First-principles data

Lu-substituted Ga0.75Sc0.25N in the rocksalt structure (Lu cation-site fraction 12.5%), zero stress, one Ga30Sc12Lu6N48 special quasirandom structure (SQS) by r²SCAN+rVV10 → effective coordination number of N 5.8, mean bond length of N 2.169 Å
pentamolybdenum trisilicide (Mo5Si3) (I4/mcm), (110) surface, outer planes as cut: Mo2/Si/Mo2/Si2 at depths of 0.0/0.9/1.0/2.1 Å, axes: 9.7 × 9.7 × 4.9 Å by r²SCAN+rVV10//rev-vdW-DF2 (remark: not checked against measurements) → work function 4.5 eV
clean W(110) surface, reaction C2H3O2* → C2H3O* + O* at a full inhibitor layer of acetic acid (bound by AcOH → C2H3O2* + ½ H2; 7.4 per nm²), 1.48 nm² of surface per supercell by rev-vdW-DF2//r²SCAN+rVV10 (remark: r2SCAN+rVV10 missed its lab check on layers' densities and losses; the products may lie far above their lowest places) → reaction energy (to the adsorbed products) 1.94 eV
bare RuAl(110) surface, C atom (in C4H4S; bonded to H and 2 C, and to Al and Ru of the surface) of reacted thiophene (rearranged), adsorbed at a surface density of 1.00 × 10¹⁴ per cm² by PBEsol ΔSCF on r²SCAN+rVV10 geometries (remark: its lab check passed, but had no case like this; other products may be lower) → core-level C 1s binding energy (from the Fermi level, calibrated to one measured line) 284.67 eV